Computed values

r2SCAN+rVV10 with HSE06 band edges predicts that Tl(0001) on ZrO2(111) (baddeleyite structure) has a ΦBn of 0.89 eV.
r2SCAN+rVV10 with HSE06 band edges predicts that a Sn (100) [I4_1/amd]/MnF2 (101) [P4_2/mnm] Schottky contact (remark: this method failed a lab check: a barrier's change between two metals on one substrate) has a ΦBn of 2.08 eV and a ΦBp of 2.73 eV.
HSE06 predicts that Pt substituting for Co at the CoSi2(001)/Si(001) interface with a half monolayer of Co (1.69×10¹⁴ per cm²) (remark: an idealized interface; the same calculation in r2SCAN failed its lab check) has an electron Schottky barrier height of 0.66 eV and a p-type Schottky barrier height of 0.50 eV.
r2SCAN+rVV10 with HSE06 band edges gives a VH2 (111) [Fm-3m]/ZnGeO3 (0001) [R-3] Schottky contact (remark: this method failed a lab check: a barrier's change between two metals on one substrate) a ΦBn of 1.18 eV and a ΦBp of 3.28 eV.
r2SCAN+rVV10 with HSE06 band edges predicts that the Sc2O3 (110) (bixbyite type)–Pt (111) interface has a ΦBn of 3.10 eV.
r2SCAN with HSE06 band edges predicts that NiAs on 4H-SiC(000-1) (remark: this method failed its lab check) has a ΦBn of 1.44 eV and a ΦBp of 1.69 eV.
r2SCAN with hybrid band edges gives a-AlLuO3 on Si (remark: a learned potential made the glass; this method failed its lab check) a band offset CBM(AlLuO3) − CBM(Si) of 1.73 eV and a band offset VBM(Si) − VBM(AlLuO3) of 3.55 eV. When the interface of Si with LuAlO3 (hexagonal) is measured, the conduction band offset is 2 eV (LuAlO3's edge is the higher, film, internal photoemission).
r2SCAN with HSE06 band edges gives LuSi on top of c-BN (001) (remark: this method failed its lab check) a ΦBn of 3.26 eV and a ΦBp of 2.52 eV.
r²SCAN gives CoSi2(001)/Si0.5Ge0.5(001) interface with Ga substituted for Ge or Si (1.62×10¹⁴ per cm²) (remark: another sort of site lies lower; an idealized interface; this method failed its lab check) an electron Schottky barrier height of 0.51 eV and a p-type Schottky barrier height of 0.09 eV.
r2SCAN with HSE06 band edges gives Sc5Pb3 on top of Ge (100) (remark: this method failed its lab check) a ΦBn of 0.23 eV and a ΦBp of 0.43 eV.
r2SCAN+rVV10 with HSE06 band edges gives a PrH2 (111) [Fm-3m]/YN (100) [Fm-3m] Schottky contact (remark: this method failed a lab check: a barrier's change between two metals on one substrate; 4f levels left out) a ΦBn of -0.29 eV and a ΦBp of 1.35 eV.
r2SCAN with HSE06 band edges gives TiOs on top of diamond (100) (remark: this method failed its lab check) a ΦBn of 4.01 eV and a ΦBp of 1.28 eV.
r2SCAN+rVV10 with HSE06 band edges predicts that a WP2 (010) [Cmc2_1]/K3AuO (110) [Pm-3m] Schottky contact (remark: this method failed a lab check: a barrier's change between two metals on one substrate) has a ΦBn of 0.92 eV and a ΦBp of 0.49 eV.
r2SCAN+rVV10 with HSE06 band edges gives monolayer TiS3 on TiC(100) (remark: this method failed a lab check: a barrier's change between two contacts, against spectra) a ΦBn of 0.232 eV and a ΦBp of 0.883 eV.
r2SCAN+rVV10 with HSE06 band edges gives a Ni3Se2 (10-11) [R32]/CaBr2 (100) [Pnnm] Schottky contact (remark: this method failed a lab check: a barrier's change between two metals on one substrate) a ΦBn of 2.95 eV and a ΦBp of 2.93 eV.
r2SCAN+rVV10 with HSE06 band edges predicts that the La2SiO5 (−101) (X1 oxyorthosilicate type)–TiN (001) interface has a ΦBn of 1.73 eV.
r2SCAN with HSE06 band edges gives Ni2Si on top of Si (110), with interfacial Hf (remark: this method failed its lab check) a ΦBn of 0.48 eV and a ΦBp of 0.64 eV.
r2SCAN+rVV10 with HSE06 band edges gives a Nb3Te (100) [Pm-3n]/GaN (11-20) [P6_3mc] Schottky contact (remark: this method failed a lab check: a barrier's change between two metals on one substrate) a ΦBn of 1.15 eV and a ΦBp of 2.05 eV.
r2SCAN+rVV10 with HSE06 band edges gives a Nb (110) [Im-3m]/SrTiO3 (100) [Pm-3m] Schottky contact (remark: this method failed a lab check: a barrier's change between two metals on one substrate) a ΦBn of 0.21 eV and a ΦBp of 3.12 eV.
r2SCAN with HSE06 band edges predicts that V on top of InAlAs2 (001) (remark: this method failed a lab check: a barrier's change between two contacts on one III–V crystal; this method failed a lab check: a barrier's change between two nitrides or other such compounds on Si or Ge) has a ΦBn of 0.64 eV and a ΦBp of 0.72 eV.
r2SCAN with HSE06 band edges gives Ta2C on top of GaN (000-1) (remark: this method failed its lab check) a ΦBn of 0.83 eV and a ΦBp of 2.33 eV.
r2SCAN with hybrid band edges gives amorphous SiO2 on GaAs (remark: a learned potential made the glass; this method failed its lab check) a band offset CBM(SiO2) − CBM(GaAs) of 3.263 eV and a band offset VBM(GaAs) − VBM(SiO2) of 5.335 eV.
r2SCAN+rVV10 with HSE06 band edges gives Fm-3m VN(100) on P-3m1 La2O3(0001) (remark: this method failed a lab check: a barrier's change between two metals on one substrate) a ΦBn of 2.11 eV and a ΦBp of 3.16 eV.
r2SCAN+rVV10 with HSE06 band edges predicts that a Ta3AlC2 (0001) [P6_3/mmc]/WS2 (0001) [P6_3/mmc] Schottky contact (remark: this method failed a lab check: a barrier's change between two metals on one substrate) has a ΦBn of 0.69 eV and a ΦBp of 0.82 eV.